Computed values

compound, space group, functional, avg. Bader charge (Na) [e], avg. Bader charge (Tl) [e], avg. Bader charge (C) [e], avg. Bader charge (P) [e], avg. Bader charge (O) [e]
Na2Tl(CO3)(PO4), P21/m, r2SCAN, 0.90, 1.73, 2.35, 3.86, -1.39